thermal atomic layer deposition of TaSi2 from Ta(CH3O)5 followed by Si2H6 on the Si-terminated TaSi2(10-12) surface, doses: 10 Pa for 2 s then 100 Pa for 10 s, with 5 s purges; a mean-field microkinetic model on optB88-vdW//rev-vdW-DF2 (worse than guessing on published processes) (remark: this model missed its lab check; growth from the precursor alone may be false; the model has no sink for the precursor's carbon, so any that stays limits growth; saturation is unsure, as dense layers rebuild the surface; no growth of TaSi2, with solid SiC favoured; that may be false, as this functional puts deposition too far uphill); net Si growth per cycle at 100 °C 0.00 atoms/nm²; net Ta growth per cycle at 100 °C 0.00 atoms/nm²; net Si growth per cycle at 400 °C 0.059 atoms/nm²; net Ta growth per cycle at 400 °C 0.030 atoms/nm²
thermal ALD of WSi2 on Si-terminated tetragonal WSi2(112) from WCl6, then SiH4, doses: 10 Pa for 2 s then 100 Pa for 10 s, with 5 s purges; a mean-field microkinetic model on r2SCAN+rVV10//rev-vdW-DF2 (worse than guessing on published processes) (remark: this model missed its lab check; some by-products' volatility is assumed; saturation is unsure, as dense layers rebuild the surface; no growth of WSi2; that may be false, as this functional puts deposition too far uphill; the amount may depend on the film's assumed reach); net Si growth per cycle at 300 °C 0.00 atoms/nm²; net W growth per cycle at 300 °C 0.00 atoms/nm²; net Si growth per cycle at 400 °C 0.020 atoms/nm²; net W growth per cycle at 400 °C 0.010 atoms/nm²
thermal ALD of TiSi2 on Si-terminated C54-TiSi2(111) from Ti(CH3CH(CH3)O)4, then SiHCl3, then H2, doses: 10 Pa for 2 s then 100 Pa for 10 s then 100 Pa for 10 s, with 5 s purges; a mean-field microkinetic model on optB88-vdW//rev-vdW-DF2 (worse than guessing on published processes) (remark: this model missed its lab check; the model has no sink for the precursor's carbon, so any that stays limits growth; saturation is unsure, as dense layers rebuild the surface; no growth of TiSi2, with solid TiC favoured; that may be false, as this functional puts deposition too far uphill); net Si growth per cycle at 100 °C 0.00 atoms/nm²; net Ti growth per cycle at 100 °C 0.00 atoms/nm²